Simulation summary

formula & symmetry & functional & remark & result \\
\hline
Ge4 Pb1 S2 Te3 & Cm & DFT-PBEsol & - & enthalpy of formation -0.20 eV/atom \\
Al4 W1 & I4/m & DFT-r2SCAN & doubtful: the cell is unstable against strain in DFT & elastic stiffness coefficient c$_{11}$ 145.9 GPa; elastic stiffness coefficient c$_{12}$ 181.0 GPa; elastic stiffness coefficient c$_{13}$ 98.69 GPa; elastic stiffness coefficient c$_{33}$ 222.6 GPa; elastic stiffness coefficient c$_{44}$ 60.84 GPa \\